{"compound": "orthorhombic lanthanum yttriate", "method": "DFT-PBEsol", "volume [Å³ per atom]": 14.9}
{"compound": "Ta3W2C5", "space_group": "Immm", "system": "(010) surface, 8.8 Å film", "method": "DFT-PBEsol", "electronic DOS in a window of about ±0.2 eV centered on the Fermi energy [states/eV per atom]": 0.420}
{"compound": "A15 Nb3Sn", "space_group": "Pm-3n", "system": "Mo substituting for Sn, 1 in 8", "method": "DFT-PBEsol", "electronic DOS in a window of about ±0.4 eV centered on the Fermi energy [states/eV per atom]": 1.012}
{"compound": "2H-MoS2", "space_group": "P63/mmc", "system": "Li substituting for Mo, 1 in 8", "method": "DFT (LDA)", "theoretical highest occupied to lowest unoccupied eigenvalue gap [eV]": 0.000}
{"compound": "barium strontium magnesium silicide (Ba2SrMgSi2)", "space_group": "Pmc2_1, No. 26", "method": "LAK", "remark": "doubtful: it includes the strain energy of another functional's geometry", "formation energy per atom [eV/atom]": -0.33}
{"compound": "Au3In4Sb2", "space_group": "P3m1", "method": "DFT-HSE06", "remark": "doubtful", "electronic DOS in a window of about ±0.4 eV centered on the Fermi energy [states/eV per atom]": 0.288}
{"compound": "Na3BrI2", "space_group": "I4/mmm, No. 139", "method": "DFT-PBEsol", "bulk modulus B_0 [GPa]": 18}
{"compound": "indium aluminum sulfide (InAlS3)", "space_group": "Cmc2_1, No. 36", "system": "free-standing 2D crystal, 3-layer", "method": "HSE06+D3", "average nearest-neighbor distance [Å]": 2.306, "thickness excluding van der Waals radii [Å]": 26.73, "mean interlayer spacing ⟨d⟩ [Å]": 9.802}
{"compound": "In2S2Se", "space_group": "C2/c, No. 15", "method": "DFT-PBEsol", "bulk modulus B_0 [GPa]": 74}
{"compound": "Ba2GaBi5", "space_group": "I4mm", "system": "neutral Ga vacancy, 32-atom cell", "method": "DFT-PBEsol", "mean outward displacement of first-shell atoms from the defect site [Å]": -0.055, "largest atomic shift in the host crystal [Å]": 0.485}
{"compound": "intermetallic MgHf2Ir3(101) surface", "space_group": "P4/mmm, No. 123", "system": "12.0 Å thick film", "method": "HSEsol", "electronic DOS in a window of about ±0.2 eV centered on the Fermi energy [states/eV per atom]": 0.295}
{"compound": "CuGeSiP3", "system": "(010)-oriented film, thickness ≈ 8 Å, indices referred to the ordered cell, As substituted for the outermost P", "method": "vdW-DF3-opt1", "valence band maximum below the vacuum level [eV]": 5.15}